DFT results

According to r2SCAN ΔSCF on r2SCAN+rVV10 geometries, a C atom (in C7H9O2Si; bonded to 2 C and Si) of the adsorbed product of the step O-SiPh(OMe)2* + H2O → O-SiPh(OH)(OMe)* + MeOH (earlier: SiPh(OMe)3 binds at O-H and loses OMe as MeOH) on α-cristobalite SiO$_2$(101) surface with 4.9 single silanol groups per nm² (coverage 0.61 per nm²) (remark: its lab check passed, but had no case like this; the product may have lower forms) has a core-level C 1s binding energy (from the vacuum level of the adsorbate-free surface, calibrated to one measured line) of 289.73 eV.

At the PBEsol ΔSCF on r2SCAN+rVV10 geometries level, a C atom (in C8H24N4Ta; bonded to 3 H and N; one of 8 alike) of the adsorbed product of the step Ta(NMe2)5 → Ta(NMe2)4* + NMe2* on adsorbate-free Mo (110) facet (coverage 0.89 per nm²) (remark: its lab check passed, but had no case like this; the product may have lower forms; the hole is probably overscreened in this small cell; a charge-transfer final state, so the main line may lie higher) shows a core-level C 1s binding energy (from the Fermi level, calibrated to one measured line) of 286.46 eV.

According to r2SCAN ΔSCF on r2SCAN+rVV10 geometries, a C atom (in C5O5W; bonded to O and W; one of 3 alike) of reacted W(CO)6 (split into C5O5W (on Ru) and CO (on Ru)) on Ru(0001)-p(2×2)-O (θ = 1/4, hcp sites) (coverage 0.99 per nm²) (remark: its lab check passed, but had no case like this; other products may be lower) has a core-level C 1s binding energy (from the Fermi level, calibrated to one measured line) of 285.73 eV.

At the r2SCAN ΔSCF on r2SCAN+rVV10 geometries level, a C atom (bonded to 3 H and C) of intact adsorbed BuOH on HfO$_2$(-111) (monoclinic, hydroxylated, 2.3 terminal OH nm⁻² + 2.3 bridging OH nm⁻²) (coverage 0.76 per nm²) (remark: its lab check passed, but had no case like this) shows a core-level C 1s binding energy (from the vacuum level of the adsorbate-free surface, calibrated to one measured line) of 290.26 eV.